Simulation summary

Compound	Symmetry	Case	Method	Result	experimental value
ordered Ga0.8Al0.2P	R3m	-0.75% (0001) biaxial strain	LDA	cell parameter a 3.794 angstrom; lattice parameter c 46.98 angstrom; calculated density 3.920 g/cm^3; average nearest-neighbor distance ⟨dNN⟩ 2.329 angstrom; d_min(Ga–first shell) 2.327 angstrom; largest Ga–ligand distance in the first coordination shell 2.340 angstrom	-
PdIn	Pm-3m	-	PBEsol	density of states within about 0.2 eV of the Fermi energy 0.348 states/eV per atom; Fermi-surface average of vF 10.02 10⁵ m/s; Hill-averaged shear modulus GH 33.36 GPa; Young's modulus (Voigt–Reuss–Hill average) 92.59 GPa; C11 157.2 GPa; C12 127.7 GPa	-
La1 Pd1 Ru1 Sn2	I-4m2	-1.6% strain applied along the [001] axis	PBEsol	density of states within about 0.2 eV of the Fermi energy 0.710 states/eV per atom; total energy per atom referenced to zero strain 1.343 meV atom⁻¹; uniaxial stress σ (positive in tension) -1.081 GPa	-
WMoP3N	Cm	-	WC	density of states within about 0.2 eV of the Fermi energy 0.182 states/eV per atom	-
hcp Al	P63/mmc	-	PBE+D3(BJ)	calculated band gap 0.0 eV	Al (phase not stated): band gap = 0 eV (a metal, no gap)
molybdenum diselenide (MoSe2)	-	freestanding sheet	PBE0@PBE	calculated band gap 2.8 eV	-
Al1 In6 P3 Sb4	R3m	-	PET-OMat-S (machine-learned potential)	lowest optical phonon frequency at Γ (imaginary shown as negative) 20.95 cm-1	-
Bi1 Ga1 Ge3 Te6	R3m	-1.2% (0001) biaxial strain	rev-vdW-DF2	calculated band gap 0.0 eV	-
Al1 As3 Ga2	I-4m2	+2% (001) biaxial strain	PBE	perpendicular strain ε⊥ along the (001) normal -1.793 %	-
Ta3Nb5C8	P3m1	-	PBEsol	calculated band gap 0.0 eV	-
TaNb2W3	P1	-	r²SCAN	atomic volume 17 A^3/atom	-
B2 Eu3 Ni7	P-6m2	-	PBE+U	cell parameter a 5.288 angstrom; lattice parameter c 7.284 angstrom	-
B2 Ir3 Nd1	P6/mmm	+2.4% strain applied along the [11-20] axis	LDA	total magnetic moment per atom 0.6 μB per atom	-
MoW2N3	I4/mmm	-	r²SCAN	density of states within about 0.2 eV of the Fermi energy 0.291 states/eV per atom	-
Hf1 S4 Sn1	-	freestanding sheet	RPBE	calculated smallest direct gap 1.001 eV	-
Ge1 S5 Se3 Sn3	Pm	+1.6% (001) biaxial strain	PBE0@PBE	calculated band gap 1.8 eV	-
AlB3N4	Pmm2	at 4.5 GPa	B3PW91	calculated smallest direct gap 4.511 eV	-
Sr2ZrTiO6	Fm-3m	on the lattice of Ba2ZrTiO6	PBEsol	lowest optical phonon frequency at Γ (imaginary shown as negative) -115.9 cm-1; relative permittivity εr (electronic contribution, averaged over directions) 5.406; zero-frequency electronic refractive index (directional average) 2.325; double refraction (ne − no) 0.000	-
B2 cobalt aluminide	Pm-3m	-	r²SCAN	atomic volume 11 A^3/atom	-
MoTeO4	Cmmm	-	PBEsol	cell parameter a 6.798 angstrom; lattice constant b 6.801 angstrom; lattice parameter c 3.292 angstrom; calculated density 6.275 g/cm^3; average nearest-neighbor distance ⟨dNN⟩ 2.041 angstrom	-
WCrO6	Pm	-	PBE+D3(BJ)	formation energy -1.8 eV/atom	-
Zr2GeO6	P-3m1	-	LAK	directionally averaged hole effective mass (harmonic mean) 1.120 m_0	-
titanium orthosilicate (TiSiO4)	F-43m	-	SevenNet-l3i5+D3(BJ) (machine-learned potential)	atomic volume 21 A^3/atom	-
ordered Sn0.25Ge0.75Se	Pm	-	GLLB-SC	electron effective mass m* 0.24 m_0	-